DFT results

r2SCAN predicts that KH2N [P42/ncm] has a m_e* of 0.42 m_e.
r2SCAN+D3(BJ)-ATM gives BiNbC2 (bismuth niobium carbide) [P63mc, No. 186] (under an applied pressure of 0.5 GPa) a m_e* of 0.41 m_e.
r2SCAN predicts that AlB3N4 [P-4m2] (-3% biaxial strain in the (110) plane) has a m_e* of 0.38 m_e.
PBEsol predicts that Mg2ZnO3 (magnesium zinc oxide) [C2/m, No. 12] has a m_e* of 0.30 m_e.
LDA predicts that Na2VNbO6 [Fm-3m] (remark: doubtful) has a m_e* of 0.37 m_e.
PBE predicts that LiFeP2O7 [P21] (-3% uniaxial strain along [001]) (remark: not the ground state; doubtful) has a m_e* of 7.47 m_e.
GLLB-SC predicts that Ga3Sc4BN8 [Pm, No. 6] (under an applied pressure of 1.5 GPa) has a m_e* of 0.35 m_e.
r2SCAN predicts that HfSn3O8 [Pmmm] (at 6 GPa) has a m_e* of 0.23 m_e.
r2SCAN+rVV10 predicts that InGa3Al2As6 (indium gallium aluminum arsenide) [P3m1, No. 156] (-0.5% (11-20) biaxial strain) has a m_e* of 0.11 m_e.
PBE predicts that MgSr2B2Se6 [C2/m, No. 12] has a m_e* of 0.60 m_e.
GFN1-xTB (tight binding) predicts that ZrSi4C5 [I-4, No. 82] (remark: doubtful) has a m_e* of 3.67 m_e.
vdW-DF2 gives VAsO5 [P-1, No. 2] (+2% (001) biaxial strain) a m_e* of 3.37 m_e.
PBE predicts that orthorhombic MgSiN2 [Pna21] (+1% biaxial strain in the (010) plane) has a m_e* of 0.34 m_e.
r2SCAN predicts that Y2BeAs2Te [P-6m2, No. 187] has a m_e* of 0.57 m_e.
WC predicts that half-Heusler FeTaSb (-0.5% (001) biaxial strain) (remark: doubtful) has a m_e* of 0.33 m_e.
PBEsol predicts that an ultrathin sheet of In2SbBr has a m_e* of 0.44 m_e.
r2SCAN predicts that LaBiGa2O6 [P-3m1] has a m_e* of 0.53 m_e.
LDA predicts that 2H-SiC [P63mc] has a m_e* of 0.36 m_e. Experimentally, SiC (phase not stated) has an electron mass of 0.6 m_e (mean value).
SCAN predicts that Y2Sc2GaN5 (yttrium scandium gallium nitride) [C2/m, No. 12] (same cell size and shape as Y2Sc2InN5) has a m_e* of 0.35 m_e.
PBE gives ordered Cd0.75Zn0.25Se0.5Te0.5 [Cm, No. 8] a m_e* of 0.05 m_e.
PBE predicts that La2O2Se [P-3m1, No. 164] (+2% strain applied along the [0001] axis) (remark: doubtful) has a m_e* of 0.91 m_e.
PBEsol predicts that ScSi2NbO8 [I-4m2] has a m_e* of 1.88 m_e.
GLLB-SC gives HfO2 (hafnium oxide) [C2/m, No. 12] (+1.6% (100) biaxial strain) a m_e* of 2.21 m_e.
TASK predicts that Na3OCl [Pm-3m, No. 221] (+2% biaxial strain in (111), no Poisson relaxation) has a m_e* of 0.46 m_e.